hybrid DFT (HSE06) predicts that CrIr2 [C2/m] has a calculated band gap of 0.00 eV. mTASK predicts that tetragonal carbon ditelluride (CTe2) [P4_2/mnm, #136] has a calculated band gap of 2.13 eV. hybrid DFT (HSE06) predicts that orthorhombic Ru4Co2PtNi [Amm2, #38] (remark: doubtful: the cell isn't fully relaxed) has a calculated band gap of 0.00 eV. PBE0 gives monoclinic NaGaCl3Br [Cm, #8] (ε_[010] = -1.2%, uniaxial) a calculated band gap of 6.08 eV. HSEsol gives cubic CoCu [Pm-3m, #221] a calculated band gap of 0.00 eV. hybrid DFT (HSE06) predicts that monoclinic AuAg2Te2 [C2/m, #12] (+2.4% equibiaxial strain in (010), other strain components zero) has a calculated band gap of 0.00 eV. PBEsol+D3 gives monoclinic C5H8F4N2O [C2/c, #15] (-0.75% biaxial strain parallel to (001)) a calculated band gap of 4.27 eV. DFT (LDA) predicts that orthorhombic BaSrRhH5 [Imm2, #44] (+2.4% axial strain along [100] at fixed cross-section) has a calculated band gap of 0.48 eV. DFT-PBEsol gives tetragonal CoRhNi10 [I4/mmm, #139] ([001], [110] shear strain component = +2.25%) a calculated band gap of 0.00 eV. DFT (LDA) predicts that tetragonal La2Ni4ZnGa3 [P-4m2, #115] has a calculated band gap of 0.00 eV. hybrid DFT (HSE06) gives In3Al2Sb3As2 [Cm] (at 1.5 GPa) a calculated band gap of 0.96 eV. HSE06+D3(BJ) predicts that monoclinic C3H5AuFAs [P2_1/m, #11] has a calculated band gap of 0.00 eV. B3LYP predicts that Pb4Mg2Se5Te [P-3m1] has a calculated band gap of 1.43 eV. hybrid DFT (HSE06) gives tetragonal Rb2NbBr2I4 [I4/mmm, #139] (remark: doubtful: a missing or small moment may come from starting with too little spin, or none) a calculated band gap of 0.00 eV. DFT-PBEsol gives monoclinic lanthanum tantalate a calculated band gap of 3.42 eV. PBEsol+DMFT predicts that hexagonal NiCu15 [P-6m2, #187] has a calculated band gap of 0.00 eV.